crystal; space group; system; theory; remark; result; experiment
MgBO2F; Pbca; -; r²SCAN; -; "ρ_calc 3.34 g/cm³; decomposition energy ΔEd (compound minus competing phases) 36 meV per atom; cohesive energy (E_coh) 5.93 eV/atom"; -
Fe9(OH)27·5H2O; P1; -; r²SCAN+U; the magnetic order is undecided; magnetization M 0.1 μB/atom; -
β-tellurium trioxide; -; -; SCAN; -; ρ_calc 6.35 g/cm³; density 5.1 g/cm³
GeNiO6W; No. 1; -; r²SCAN+U; -; formation enthalpy -1.8 eV/atom; -
SnPo; Fm-3m; -; r²SCAN+rVV10; -; formation enthalpy -0.1 eV/atom; -
I6Sr2Zn; No. 2; -; r²SCAN; -; volume 46 A^3/atom; -
O5TiTl2; No. 62; (101) surface; r²SCAN; -; specific surface energy 0.8 J/m^2; -
LiOH (lithium hydroxide); No. 129; -; SCAN; -; formation enthalpy -1.7 eV/atom; formation enthalpy -487.5 kJ/mol, or -1.684 eV/atom (298 K, reaction-solution calorimetry)